Computed values

1. hexagonal MoC (molybdenum monocarbide) in P6₃/mmc: DFT (LDA) (remark: doubtful: it includes the strain energy of another functional's geometry) total energy with respect to the WC structure type 247.9 meV atom⁻¹
2. B3 titanium mononitride: WC (remark: doubtful: it includes the strain energy of another functional's geometry) total energy with respect to the WC structure type 13.92 meV atom⁻¹